| formula | symmetry | case | functional | result |
|---|---|---|---|---|
| Rb₁₆PbTi₁₅O₄₀ | #8 | - | r2SCAN+U | bulk modulus B0 63 GPa |
| Ca2Cu3TaO6 | C2/m | - | DFT-r2SCAN | ρ_calc 5.34 g/cm³; formation energy with respect to competing phases 36 meV atom⁻¹; atomisation energy per atom 5.63 eV per atom |
| Li₇Ag₂As₃ | #9 | - | r2SCAN+rVV10 | net magnetization 0.00 μ_B/atom |
| Mg₃In₂Te₄ | #164 | neutral V_Te, tellurium-rich environment | r2SCAN+rVV10 | defect formation enthalpy ΔHf 2.98 eV |